Calculations on chalcopyrite cadmium silicon arsenide with DFT (LDA) yield a calculated electronic band gap of 0.65 eV. Experiment gives CdSiAs2 (I-42d) a band gap of 1.55 eV (chalcopyrite).

Calculations on a nanosheet of Sn2Ge2S4Te3Se with DFT-PBEsol (remark: doubtful: it includes the strain energy of another functional's geometry) yield an E_f of -0.14 eV atom⁻¹.

With MACE-MPA-0 (machine-learned potential), we obtain for the (001) surface of orthorhombic PtSi [Pnma] (14.8 Å film) a specific surface energy of 1.39 J/m^2.

Calculations on a neutral Cl vacancy (3-fold site) in Cs2NaCl3 [P-3m1] (24-atom cell, from the pure elements) with DFT-PBE (remark: doubtful: it includes the strain energy of another functional's geometry) yield a ΔEf of 5.00 eV.